DFT results

Calculations on AgPdAu2In (space group P3m1, trigonal) with LDA (remark: doubtful: it includes the strain energy of another functional's geometry) yield a formation energy per atom of -0.1 eV per atom. With PBEsol, we obtain for MnFeCoNi5 (space group P4/mmm, tetragonal) a formation energy per atom of -0.1 eV per atom. Calculations on BeCd4Se5 (space group I-4, tetragonal) with PET-OMAD-S (machine-learned potential) yield a formation energy per atom of -0.6 eV per atom. With r2SCAN, we obtain for TiCrAs (space group P-62m) a formation energy per atom of -0.6 eV per atom. Calculations on LaRuIrAsP (space group C2221, orthorhombic) with HSE06 (remark: doubtful: it includes the strain energy of another functional's geometry) yield a formation energy per atom of -1.1 eV per atom. With MACE-MPA-0 (machine-learned potential), we obtain for Hf4MoGa (space group P4/mcc) a formation energy per atom of -0.2 eV per atom. With PET-OMat-S (machine-learned potential), we obtain for RuCo3Cu (space group R3m, rhombohedral) a formation energy per atom of 0.2 eV per atom. With optB86b-vdW, we obtain for SiO2 (space group I41/amd) (started as anatase) (remark: doubtful: it includes the strain energy of another functional's geometry) a formation energy per atom of -2.8 eV per atom. Experimentally, SiO2 (phase not stated) has a formation enthalpy of -910.7 kJ/mol, or -3.146 eV/atom (298 K). With HSE06, we obtain for FrCs2Ag3Sb2 (space group R-3m, rhombohedral) a formation energy per atom of -0.4 eV per atom. With HSE06, we obtain for FrK2AgAu2Sb2 (space group C2/m, monoclinic) a formation energy per atom of -0.5 eV per atom. With PET-OMat-S (machine-learned potential), we obtain for Nb2MoSi2 (space group P4/mbm) a formation energy per atom of -0.5 eV per atom. Calculations on Ti6Co5Ni (space group Immm) with MACE-MPA-0 (machine-learned potential) yield a formation energy per atom of -0.4 eV per atom. Calculations on C6H28N6S6Ge2 (space group P-1, triclinic) with mBEEF (remark: doubtful: it includes the strain energy of another functional's geometry) yield a formation energy per atom of -0.3 eV per atom. Calculations on WPdNi6 (space group P4/mmm) with AM05 (remark: doubtful: it includes the strain energy of another functional's geometry) yield a formation energy per atom of -0.1 eV per atom. Calculations on TiBi2FeO6 (space group R-3) with r2SCAN yield a formation energy per atom of -1.9 eV per atom. With MACE-MPA-0+D3(BJ) (machine-learned potential), we obtain for Na4SnPb3Br12 (space group I4/m, tetragonal) a formation energy per atom of -1.3 eV per atom.